DFT results

tetragonal Mo₈Ru in #139, (110) face, 19.8 Å thick film
functional: WC
density of states within about 0.2 eV of the Fermi energy: 1.040 states/eV per atom